First-principles data

| crystal | symmetry | case | functional | remark | result |
|---|---|---|---|---|---|
| SiCl overlayer on W(110) | - | 1.14 nm² cell | rev-vdW-DF2 | at best metastable in rev-vdW-DF2; a forced packing, past saturation; lies above a mixture of thinner and denser layers in rev-vdW-DF2 | average formation energy ΔE_form per adsorbed species at 11.4 adsorbates/nm², with gaseous SiH4, HCl and H2 as references -1.80 eV; average formation energy ΔE_form per adsorbed species at 13.2 adsorbates/nm², with gaseous SiH4, HCl and H2 as references -1.11 eV |
| symmetric tilt boundary on the (33-65) plane of hcp ruthenium, rotation axis [1-100] | - | - | PBEsol + Landauer transport | the same calculation in r2SCAN missed its lab check | specific resistance 0.549 fΩ m²; R̄ 47.4 %; area-normalized Landauer conductance 0.8635 ×10¹⁵ S/m² |
| alpha-quartz SiO2 | P3221 | Sn on Si's site next to interstitial O, charge +1, spin 1/2, about C1 symmetry, nucleus: Si with 4 O at 1.60 to 1.62 Å, 4.33 Å from the atom with the most spin | PBEsol on HSE06 geometries | the isotropic part lacks core polarization | ²⁹Si a_iso 0.72 MHz; anisotropic HF interaction constant b for ²⁹Si (defined by A∥ = a + 2b) -0.18 MHz |
| an O vacancy with added H and F near the interface of amorphous HfO2 on amorphous InGa3Zn2O8 | - | 0.7 Å into the amorphous InGa3Zn2O8 from interface 1 | HISS | one site in one model; includes a wider rearrangement of the stack; the passivant doesn't stay bonded at the defect; not checked against measurements | binding energy (positive if bound) relative to a free H atom and a free F atom (charge +1 before and after) 6.78 eV |
| body-centered cubic Mo | - | - | LAK | not checked against measurements | Sharvin conductance per unit area through the (001) plane 1.20 ×10¹⁵ S/m²; Sharvin conductance per unit area through the (110) plane 1.11 ×10¹⁵ S/m²; Sharvin conductance per unit area through the (111) plane 1.16 ×10¹⁵ S/m²; mean ballistic G/A, averaged over all planes 1.16 ×10¹⁵ S/m² |
| Ni(111): cyclo[C(CHCH3)CHCHCHCH]* → cyclo[C(CHCH2)CHCHCHCH]* + H* | - | - | optB88-vdW//rev-vdW-DF2 | the same calculation in rev-vdW-DF2 missed its lab check | reaction barrier measured from the adsorbed reactant 0.68 eV; apparent activation energy relative to the gas-phase reactant -2.02 eV |
| amorphous form of In2O3 | - | O atom (neighbours In at 2.04 Å (which has 4 O), In at 2.08 Å (6 O), In at 2.15 Å (5 O); 2.31 Å from the defect) at an O vacancy (charge 0; the missing O was bonded to 4 In; nearest metals In at 1.8 Å, In at 2.0 Å, In at 2.6 Å, In at 3.0 Å and In at 3.7 Å) | LAK with a full core hole on r2SCAN geometries | such values missed their lab check; a learned potential made the glass; it may ionize in a larger cell | O K-edge onset energy relative to that of the same atom in the defect-free cell -0.53 eV; shift in the center of gravity of the O K-edge absorption relative to the same atom without the defect -0.37 eV |
| 4H-SiC | P63mc | Mg on Si's site next to a vacancy of C, on the hexagonal site of C and the quasi-cubic site of Si, net spin 1 μB at charge -1 and 0 μB at charge -2, in a metastable form at charge -1 | DD-r2SCAN | such values missed their lab check | emission FWHM at 0 K for hole capture in charge state -2 0.41 eV |
| fluorite CaF2 | - | S replacing F | DFT (r2SCAN) | - | m_loc(S), q = +2, PAW-sphere projection 0.50 Bohr magnetons; m_loc(S), q = 0, PAW-sphere projection 0.51 Bohr magnetons |
| a-Al2O3 (7.2 OH/nm²) | - | reaction OH* + benzotriazole → C6H4N3* + H2O, 1.11 nm² cell, gas at 10 Pa | transition-state theory on rev-vdW-DF2//r2SCAN+rVV10 | this method missed its lab check on sticking probabilities; a higher saddle may lie on the way; includes a surface proton's move; one patch of a glass that a learned potential made; other bonds change too; the slab has a lower form | Arrhenius parameter Ea for the rate constant from the adsorbed state at 250 °C 0.57 eV; log k (base 10, k in s⁻¹) for the surface reaction from the adsorbed state at 250 °C 6.9 |
| Hf(NMe2)4 adsorbed on bare Ge(100), with buckled dimers (p(2×2)) | - | coverage 0.78 per nm², intact | RPBE-D3//r2SCAN+rVV10 | the same calculation in r2SCAN+rVV10 missed its lab check | adsorption energy (negative if bound) -1.95 eV |
| unimolecular decomposition of SiOF2(g) to SiOF(g) and F(g) | - | - | CCSD(T)//ωB97X-D3(BJ) | not checked against measurements | bond strength (BDE, 0 K) 6.23 eV |
| unsupported (001) nanosheet comprising 6 cationic layers of orthorhombic Pca21-HfO2 | - | polar axis c, at -1.5% biaxial strain, bare, faces named by its polarization as cut | r2SCAN+rVV10 | not checked against measurements; the film left that phase as it relaxed, and what it became depends on the search | mean cation q_Bader (cation layer 1 from the +P face) 2.58 e; mean cation q_Bader (cation layer 2 from the +P face) 2.65 e; mean cation q_Bader (cation layer 3 from the +P face) 2.65 e; mean cation q_Bader (cation layer 4 from the +P face) 2.65 e; mean cation q_Bader (cation layer 5 from the +P face) 2.65 e; mean cation q_Bader (cation layer 6 from the +P face) 2.58 e |
| Pt2Si | I4/mmm | interstitial Cl | DFT (r2SCAN) | not checked against measurements; a host atom left its site as it relaxed; may depend on the cell's size | formation energy above that of the most favorable Cl site, at the Pt-rich extreme where the formation energy of a native defect falls to zero 1.94 eV; formation energy above that of the most favorable Cl site, at the Si-rich extreme where the formation energy of a native defect falls to zero 2.46 eV; defect formation energy relative to the lowest-energy Cl site, with chemical potentials halfway between their extremes 1.70 eV |
| a-InZnO (In:Zn = 1:3) | - | In atom (neighbours O at 2.10, 2.13, 2.16, 2.20, 2.21 and 2.30 Å; nearest metal Zn at 2.94 Å; 3.99 Å from the defect) at interstitial H (charge 0; as H on metal; nearest metals Zn at 1.6 Å, Zn at 1.7 Å, Zn at 2.8 Å, In at 2.9 Å and Zn at 3.4 Å) | LAK on r2SCAN geometries | a learned potential made the glass; the structure isn't a minimum in HSE06; this form is never the stable one in HSE06 | Ns↑ − Ns↓ in the atom's PAW sphere -0.002 electrons; np↑ − np↓ within the atomic PAW sphere -0.002 electrons; atomic d spin population ρd within the PAW radius 0.000 electrons |
| amorphous form of InGaZnO4 | - | Ga atom (bonded to 4 O; 3.48 Å from the defect) at interstitial H (charge -1; as H on metal; nearest metals Ga at 1.5 Å, Zn at 2.3 Å, Ga at 2.5 Å, Ga at 2.9 Å and Zn at 3.0 Å) | DFT (r2SCAN) | not checked against measurements; a learned potential made the glass; the structure isn't a minimum in HSE06; usually not the lowest form at this charge; without the cell's charged background, about 0.2 eV higher per unit of positive charge; with the core hole its sign may differ | initial-state ΔBE(Ga 1s) vs. the Ga mean in the defect-free film -0.20 eV; initial-state chemical shift of the Ga 1s XPS binding energy from the same atom's defect-free value -0.14 eV |